HSE06 on r2SCAN geometries run on amorphous In-Ga-Zn-O (In:Ga:Zn = 2:1:2), In atom (bonded to 5 O at 2.05 to 2.31 Å), defect-free, quenched sample 1 (remark: such values missed their lab check, which had only other elements; a learned potential made the glass) finished: quadrupole coupling C_Q of ¹¹⁵In = -127 MHz
PBEsol ΔSCF on r2SCAN+rVV10 geometries run on amorphous SiO2 with 4.1 OH per nm², N atom (bonded to 2 C and Hf; one of 3 alike) of intact adsorbed Hf(NEtMe)4, coverage 0.69 per nm² (remark: its lab check passed, but had no case like this; one small patch, and a learned potential made the glass; the surface is metastable, as it has a lower form; at best metastable, as a reacted form is lower) finished: core-level N 1s binding energy (from the vacuum level of the adsorbate-free surface, calibrated to one measured line) = 403.16 eV
DD-PBE0 on HSE06 geometries run on w-AlN, arsenic atom occupying an aluminum lattice site, charge -1, spin 1/2, about Cs symmetry, nucleus: N with 4 Al at 1.88 to 1.90 Å, 3.33 Å from the atom with the most spin, mean of 2 alike (remark: this charge is never the stable one) finished: isotropic ¹⁴N hyperfine coupling a = 5.44 MHz, axial ¹⁴N hyperfine coupling b (A∥ = a + 2b) = 0.85 MHz, quadrupole coupling eQVzz/h of ¹⁴N = 0.13 MHz, net spin on the atom (in its Voronoi cell) = 0.023 electrons
r2SCAN molecular dynamics run on initially clean Mo(110) with 3.6 H atoms added per nm², recoil ejection of Mo from the surface, kick along the outward normal to the Mo atom, which has 10 Mo-Mo and 1 Mo-H bonds to the surface and lies 1.07 Å below the highest atom, 0.84 nm² cell at 0 K, one trajectory after a recoil of 8.206 eV finished: kinetic energy of the Mo along the normal (at 13.99 fs) = 7.19 eV, kinetic energy of the Mo along the normal (at 27.19 fs) = 5.97 eV, kinetic energy of the Mo along the normal (at 42.59 fs) = 4.73 eV, kinetic energy of the Mo along the normal (at 60.19 fs) = 3.54 eV, kinetic energy of the Mo along the normal (at 79.99 fs) = 2.51 eV, kinetic energy of the Mo along the normal (at 104.19 fs) = 1.66 eV
B3LYP-D4/C-PCM run on second transition state in the aqueous cleavage of the Si-O bond of Si(OH)F2-OSiH3 (a cluster model of SiO2) by F⁻ with NH4⁺, 3 further explicit waters, etchant at 1 mol/L, its parts already together, associative path; at this point: Si-O forms finished: Si-O distance (bond to the leaving group) = 1.665 Å, magnitude of the imaginary frequency = 64 cm-1, Si-O distance (forming bond) = 2.804 Å, angle between the forming bond and the bond to the leaving group = 177 degrees
transition-state theory on optB88-vdW//r2SCAN+rVV10 run on non-crystalline HfO2 with 6.7 surface OH groups per square nanometer, reaction [C6H6N]* + HfI4 → I* + [C6H6N]HfI3 at a full inhibitor layer of aniline (bound by aniline + OH* → C6H6N* + H2O; 4.2 per nm²), less one molecule per cell,, 1.19 nm² cell, gas at 10 Pa (remark: not checked against measurements; from a constrained structure, not a true saddle; in the adsorbed product the ligand only bridges to the surface; one patch of a glass that a learned potential made; the constraint may raise the top; with estimated vibrations) finished: log10 of the reverse rate constant in s⁻¹ (250 °C) = 10.5
B3LYP-D4/C-PCM run on fourth intermediate in the aqueous cleavage of the Si-N bond of Si(NH2)(OH)2-NHSiH3 (a cluster model of silicon nitride) by OH⁻, 3 further explicit waters, etchant at 1 mol/L, associative path; at this point: adduct finished: Si-N distance (bond to the leaving group) = 2.069 Å
transition-state theory on ωB97M-V//r2SCAN+rVV10 run on H-terminated Si(110) (one H per top-layer Si atom), reaction Si-H* + AsH3 → Si-AsH2* + H2, 1.25 nm² cell, gas at 10 Pa (remark: r2SCAN+rVV10 missed its lab check on sticking probabilities) finished: log10 of the net rate per site in s⁻¹, ignoring competing reactions (150 °C) = -25.3, log10 of the net rate per site in s⁻¹, ignoring competing reactions (250 °C) = -20.1, log10 of the net rate per site in s⁻¹, ignoring competing reactions (350 °C) = -16.5, log10 of the net rate per site in s⁻¹, ignoring competing reactions (450 °C) = -14.0
r2SCAN+rVV10 with PBEsol's Born charges and ε∞ run on Na/F co-doped SrTiO3 perovskite (1 Na replacing Sr and 1 F replacing O per 8 f.u.), lowest arrangement found, stress-free, space group Cm, pseudocubic axes a ≤ b ≤ c, single domain at 0 K and fixed strain (remark: this method missed its lab check; functionals disagree over twofold along one direction; the cell is polar, so this may be a frozen ferroelectric's response; omits the quantum motion that keeps real SrTiO3 non-polar) finished: lowest principal static permittivity = 85.8, middle principal static permittivity = 178, highest principal static permittivity = 179
rev-vdW-DF2 run on Ru(0001) with no preadsorbed species, band of the C-H stretch of CH bonded to two C and Ru (the higher in wavenumber of 2 such; 3 modes per cell) at the reacting site after the step aniline → NHPh* + H* (aniline dissociates at a bond to H), 1.0 nm² cell (remark: not checked against measurements; the product may have lower forms) finished: infrared intensity (per cell, field normal to the surface) = 0.8 km/mol
harmonic transition-state theory on r2SCAN+rVV10//rev-vdW-DF2 run on SiF2N(CH3)2(a) → SiFN(CH3)2(a) + F(a) on the Si-terminated (10-12) face of NbSi2 (remark: the same calculation in rev-vdW-DF2 missed its lab check on barriers) finished: log10 of the forward rate constant in s⁻¹ (200 °C) = -0.2, log10 of the forward rate constant in s⁻¹ (300 °C) = 2.1, log10 of the forward rate constant in s⁻¹ (400 °C) = 3.7, log10 of the backward rate constant in s⁻¹ (300 °C, per site at unit coverages) = 6.4
transition-state theory on rev-vdW-DF2//r2SCAN+rVV10 run on non-crystalline Al2O3 with 7.2 surface OH groups per square nanometer, reaction O-H* + Hf(NEtMe)4 → O-Hf(NEtMe)3* + HNEtMe (Hf(NEtMe)4 = tetrakis(ethylmethylamido)hafnium), 2.22 nm² cell, gas at 10 Pa (remark: this method missed its lab check on sticking probabilities; an upper limit; includes a surface proton's move; no saddle was found; one patch of a glass that a learned potential made; the slab has a lower form; with estimated vibrations) finished: log10 of the net rate per site in s⁻¹, ignoring competing reactions (150 °C) = 4.1, log10 of the net rate per site in s⁻¹, ignoring competing reactions (250 °C) = 4.1, log10 of the net rate per site in s⁻¹, ignoring competing reactions (350 °C) = 4.0, log10 of the net rate per site in s⁻¹, ignoring competing reactions (450 °C) = 4.0
r2SCAN with HSE06 band edges run on wurtzite GaN (P63mc), Cd on Ga's site, in the growth that favours it most, with chemical potentials relative to the elements of 0 eV for Cd and -0.27 eV for Ga (remark: not checked against measurements) finished: formation energy with Fermi level at valence band top (charge 0) = 3.84 eV, formation energy with Fermi level at valence band top (charge -1) = 4.64 eV, formation energy with Fermi level in mid gap = 3.03 eV
r2SCAN+rVV10 run on P21/c monoclinic phase of ZrO2 with Sr dopants at 9.38% of cation sites and charge-neutralizing O vacancies at 4.69% of sites, stress-free, one quasi-random Zr29Sr3O61 cell (remark: not checked against measurements) finished: energy relative to the polar Pca21 phase = -9.7 meV per formula unit
transition-state theory on r2SCAN+rVV10 run on bare W(110), reaction HfCl4 → HfCl3* + Cl* at a full inhibitor layer of (dimethylamino)trimethylsilane (bound by SiMe3(NMe2) → SiC5H14N* + ½ H2; 2.0 per nm²), less one molecule per cell,, 1.48 nm² cell, gas at 10 Pa (remark: not checked against measurements; the product can fall back, so it assumes a further step that takes 1 s; with estimated vibrations) finished: log10 of the net rate per site in s⁻¹, ignoring competing reactions (150 °C) = -2.4, log10 of the net rate per site in s⁻¹, ignoring competing reactions (250 °C) = -1.9, log10 of the net rate per site in s⁻¹, ignoring competing reactions (350 °C) = -1.5
r2SCAN with semicore states run on amorphous In-Ga-Zn-O (In:Ga:Zn = 2:1:1), O atom (bonded to 3 In and 1 Ga at 2.06 to 2.28 Å), defect-free, quenched sample 1 (remark: such values missed their lab check; a learned potential made the glass) finished: quadrupole coupling C_Q of ¹⁷O = -1.88 MHz
B2GP-PLYP-D3(BJ)//ωB97X-D3(BJ) run on gas-phase electron-impact dissociative ionization InH3(PH3) + e⁻ → PH3⁺ + InH3 + 2e⁻ (remark: not checked against measurements) finished: thermochemical threshold energy at 0 K = 10.13 eV
HSE06-D3(BJ) run on NH2/NH-terminated β-Si3N4(0001) (6.0 NH2 nm⁻², 6.0 NH nm⁻²), band of the rock of NH2 bonded to Si (2 modes per cell) at the reacting site before the step N-H* + SiMe3Cl → N-SiMe2Cl* + CH4, 1.5 nm² cell (remark: such values missed their lab check in r2SCAN+rVV10; less sure, as it couples to atoms that were held) finished: harmonic wavenumber (intensity-weighted mean) = 884 cm-1
optB86b-vdW run on bilayer of α-In2Se3-type Ga2Se3 (fourfold side down) in AbBcA CbBaC stacking, sites lettered from the bottom, anions in capitals (remark: not checked against measurements; rough, as the gap is nearly or fully closed; sensitive to the choice of valence shells) finished: energy relative to AbBcA BaAcB stacking = 0.74 meV per unit cell, interlayer spacing between the facing atomic planes = 3.159 Å
HSE06-D3(BJ)//r2SCAN+rVV10 run on (110) face of germanium capped with hydrogen atoms, reaction AsH3(g) + H* → AsH2* + H2(g) (exchange with a surface group; the two bonds swap partners) at a surface Ge atom, 1.36 nm² cell (remark: not checked against measurements) finished: activation barrier (from the adsorbed state) = 1.92 eV, transition-state energy (relative to the separated reactants) = 1.70 eV, reverse barrier (from the adsorbed products) = 2.36 eV, overall barrier (largest rise from any state to a later one, desorption included) = 1.92 eV
PBEsol on r2SCAN geometries run on AlRu (Pm-3m), Nb on Al's site at the antiphase boundary on (110), with a shift of 1/2[1-11], after sliding sideways from the ideal structure (remark: not checked against measurements) finished: segregation energy (on the site nearest the fault plane, negative if bound) = 0.082 eV, segregation energy (on the lowest site near the fault, negative if bound) = 0.004 eV
CCSD(T)//ωB97X-D3(BJ) run on the gas-phase dissociative electron attachment e⁻ + HfF2Cl2 → HfF2Cl + Cl⁻ (remark: not checked against measurements) finished: thermochemical threshold energy at 0 K = 1.73 eV
optB88-vdW//rev-vdW-DF2 run on dissociation step Mo(NH2)I(ad) → MoI(ad) + NH2(ad) on β-Mo2N(001) with mixed Mo/N termination (remark: this method puts whole depositions too far uphill; the program warned about an electronic state) finished: reaction energy (each species adsorbed separately) = 0.76 eV
DFT-r2SCAN run on S at the fcc Cu Σ9 (114)[1-10] symmetric tilt GB, substituting for Cu 2.1 Å from the boundary plane, one solute atom per 1.08 nm² (remark: this method missed its lab check) finished: segregation energy from a substitutional site in bulk Cu (negative if bound) = -0.27 eV
DFT-r2SCAN run on tetragonal (P42/nmc) phase of ZrO2 doped with Sr on 3.12% of cation sites, with 1.56% of the O sites vacant for charge compensation, clamped to the polar phase's (111) plane at -3% biaxial strain, in its own lowest orientation, one quasi-random Zr31SrO63 cell (remark: the same calculation in r2SCAN+rVV10 missed its lab check; the tetragonal cell is distorted, and is tetragonal only on average; linear only in small fields) finished: mean static permittivity (at fixed strain) = 37.7, static permittivity normal to the film (at fixed strain, with its fourfold axis at about 55° to the film's normal) = 49.9, lowest principal static permittivity (at fixed strain) = 18.4, middle principal static permittivity (at fixed strain) = 31.9, highest principal static permittivity (at fixed strain) = 62.9
rev-vdW-DF2 on r2SCAN+rVV10 geometries run on porous organosilicate glass (SiCOH) with two methyl groups to three Si (modelled as Si27C18O45H54), over 5 cells of 144 atoms (remark: the glass is a bond-switching model) finished: computed median gap at Γ with tail states = 5.26 eV
r2SCAN+rVV10 run on bare Rh(111) facet, reaction RuCp2 → Ru(C5H5)* + C5H5* (dissociative adsorption), 0.99 nm² cell (remark: not checked against measurements; r2SCAN+rVV10's magnetism here may be an artefact) finished: reaction energy (from the separated reactants to the product) = -2.77 eV, reaction energy (from the separated reactants to the product, at the best site found) = -3.12 eV
PBEsol on rescaled r2SCAN geometries run on TaSi2 (P6222) finished: bulk density of states at the Fermi level = 0.326 states/(eV atom)
r2SCAN+rVV10 run on single Ta atom on freestanding 1H-MoS2 monolayer with two adjacent S column vacancies (four S atoms missing) (remark: not checked against measurements; leaving the opening costs more) finished: barrier to pass through the sheet from where it lands = 1.68 eV
B2GP-PLYP-D3(BJ)//ωB97X-D3(BJ) run on gas-phase dissociative electron attachment e⁻ + AlMe2(NEtMe) → AlMe(NEtMe)⁻ + CH3 (remark: not checked against measurements) finished: thermochemical threshold energy at 0 K = 2.58 eV
r2SCAN+rVV10//rev-vdW-DF2 run on step in which adsorbed CH3OH and adsorbed F react to give adsorbed CH3O and adsorbed HF on Ir(211) (remark: the same calculation in rev-vdW-DF2 missed its lab check; the saddle is mainly another motion than the bond's breaking) finished: activation barrier from the separately adsorbed reactants = 0.29 eV
r2SCAN+rVV10 run on single Hf atom on freestanding 1H-MoS2 monolayer with two adjacent S column vacancies (four S atoms missing), where it lands finished: Bader charge of Hf = 1.33 e, Hirshfeld moment of Hf = 0.00 μB, net spin moment = 0 μB, shortest Hf-S distance = 2.59 Å, shortest Hf-Mo distance = 2.61 Å